First-principles data

When Pb2TeS (P4/mmm) is calculated with MACE-MPA-0 (machine-learned potential) (remark: without LO-TO splitting), the highest-frequency Γ mode without LO–TO splitting is 88 cm⁻¹. We ran PET-MAD-S 1.6 (machine-learned potential) on RuCuAl (F4̄3m) (biaxially strained by -1.5% in the (111) plane) and found that its wavenumber of the lowest-lying optical phonon at the Brillouin zone centre (negative if imaginary) is 206.3 cm⁻¹. We ran r2SCAN meta-GGA on a 2D slab of CdBr₂ (in the CdCl₂ lattice) and found that its average nearest-neighbour interatomic distance is 2.768 angstrom, its out-of-plane distance between the outermost atoms is 3.287 angstrom and its average distance from the Br site to its 3 nearest neighbors is 2.768 angstrom. We ran PBE+D3(BJ) on In3GaSe3S (P3m1) and found that its volume is 27.2 Å^3/atom. We ran LDA (VWN) on ZrNb2N3 (Immm) (-2.4% biaxial strain in the (100) plane) and found that its theoretical band gap Eg is 0.00 eV. When Ti3SiO8 (C2/m) (+1.6% biaxial strain in the (001) plane) is calculated with DFT (PBE), the lattice parameter along the a axis is 9.182 angstrom, the cell length b is 5.919 angstrom, the lattice parameter c is 4.473 angstrom, the D_calc is 4.093 g/cc, the average nearest-neighbour interatomic distance is 1.877 angstrom and the d_min(Ti–first shell) is 1.935 angstrom. We ran Tersoff (force field) on Ge5Si3 (P3m1) (+2.4% biaxial strain in the (0001) plane, other dimensions held) and found that its energy relative to the unstrained structure is 15.66 meV/atom and its mean in-plane normal stress in the tension-positive convention is 4.593 GPa. We ran optB88-vdW on SnWS2Se2 (P3m1) and found that its volume is 22.4 Å^3/atom. We ran DFT (PBEsol) on YBiV₂O₈ (I4̄) and found that its harmonic mean of the directional hole effective masses is 1.470 mₑ. When LaZn₂Pt₃ (Cmmm) (+0.8% [010] uniaxial strain) is calculated with DFT (PBEsol), the lattice parameter along the a axis is 5.235 angstrom, the cell length b is 9.431 angstrom, the lattice parameter c is 4.316 angstrom, the D_calc is 13.33 g/cc, the average nearest-neighbour interatomic distance is 2.694 angstrom and the d_min(Pt–first shell) is 2.610 angstrom. When TaMnRhAl (F4̄3m) is calculated with DFT (PBE), the wavenumber of the lowest-lying optical phonon at the Brillouin zone centre (negative if imaginary) is 176.6 cm⁻¹. We ran HSEsol on Cd₄MnTe₅ (Imm2) and found that its net spin moment is 0.50 μB/atom. When Sr₂Mn₃Au₆ (C2/c) is calculated with DFT (PBE), the net spin moment is 0.00 μB/atom. We ran PBE+U on Ba₃MnTa₂O₉ (P3̄m1) and found that its net spin moment is 0.33 μB/atom. We ran HSE06 hybrid DFT on Ba₂SnRuO₆ (P4/mmm) and found that its theoretical band gap Eg is 0.00 eV. When Hf₃SnO₈ (P4̄m2) is calculated with SevenNet-l3i5 (machine-learned potential), the volume is 11.5 Å^3/atom.